DFT results

Within ωB97M-V/SMD//B3LYP-D4 with no outer waters, aqueous [CuF2(OH)(H2O)]⁻ (square planar, doublet) is found to have a q_IAO(Cu) of 1.44 e, a mean partial charge per fluorine ligand in the intrinsic atomic orbital basis of -0.86 e, a q_IAO(H2O ligand) of 0.08 e, an IAO fragment charge of the hydroxido ligand of -0.81 e, a highest IAO charge on any H atom of 0.433 e and a Cu spin population of 0.74.

[Cu(C₂H₈N₂)(OH)(H₂O)₂]⁺ dissolved in water (square pyramidal, doublet, ligand bound by 2 amine N; ligand, in any protonation state: ethylenediamine) was studied in ωB97M-V/SMD//B3LYP-D4 with no outer waters, where its q_IAO(Cu) equals 1.35 e, its intrinsic atomic orbital charge on the ethylenediamine ligand equals 0.32 e, its IAO charge per coordinated H2O (avg.) equals 0.06 e, its IAO fragment charge of the hydroxido ligand equals -0.78 e, its highest IAO charge on any H atom equals 0.433 e and its Cu spin population equals 0.69.